Computed values

DFT-PBEsol run on OH-terminated amorphous SiO2 (4.1 OH nm⁻²), band of the Si-O stretch of O bonded to Ru and Si (mixed with the Si-O stretch of OH bonded to Si; the lower in wavenumber of 2 such; one mode per cell) at the reacting site after the step O-H* + O-Ru(C5H5)* → (O)2Ru* + CpH (earlier: RuCp2 binds at O-H and loses Cp as CpH), slab model with a cell area of 1.5 nm² (remark: one small patch, and a learned potential made the glass; the product may have lower forms) finished: bond length averaged over the stretching bonds = 1.630 Å
rev-vdW-DF2 run on NH2/NH-terminated β-Si3N4(10-10) (4.5 NH2 nm⁻², 4.5 NH nm⁻²), band of the symmetric N-H stretch of weakly hydrogen-bonded NH2 bonded to Si (one mode per cell) at the reacting site after the step N-H* + HfCl4 → N-HfCl3* + HCl, slab model with a cell area of 1.3 nm² (remark: the product may have lower forms) finished: bond length averaged over the stretching bonds = 1.028 Å